Simulation summary

| formula | space group | method | remark | formation energy [eV/atom] |
|---|---|---|---|---|
| tetragonal EuSe<sub>2</sub> | #139 | OFR2 | doubtful: it includes the strain energy of another functional's geometry | -1.54 |
| trigonal Sr<sub>3</sub>NbFe<sub>2</sub>S<sub>9</sub> | #164 | hybrid DFT (HSE06) | doubtful: it includes the strain energy of another functional's geometry | -1.08 |